Calculated properties

Compound, System, Theory, Remark, Result
N(CH₃)₃(ads) on Ru(0001), in-plane cell area 1.02 nm², optB88-vdW//rev-vdW-DF2, at best metastable in rev-vdW-DF2, "E_ads per adsorbate at 3.9 nm⁻² (average, negative = bound) -0.77 eV"
abstraction reaction WCl₆ + SiCl₃ → WCl₅ + SiCl₄ in the gas phase, -, r2SCAN-D4//ωB97X-D3(BJ), the same calculation in ωB97M-V missed its lab check on transition metals' reaction enthalpies; strong spin-orbit coupling is left out, ΔH_rxn at 298 K -196.5 kJ/mol